Computed values

| crystal | case | method | remark | equilibrium trap charge state with EF at Ev of Ge [e] | stable charge state at the Ge CBM [e] |
|---|---|---|---|---|---|
| H interstitial near the SiO2–Ge(001) interface | 2.4 Å into the amorphous SiO2 from interface 2, bonded to 1 O at charge +1, bonded to 1 H at charge -1 | DFT-HSE06 | one site in one model; shallow levels aren't counted; the defect moves or rebonds away from this site; its depth differs with its charge | 1 | -1 |
| P_Ge near the GeO2/Ge(001) interface | 3.6 Å into the Ge from interface 1 | DFT-HSE06 | one site in one model; shallow levels aren't counted | 1 | -1 |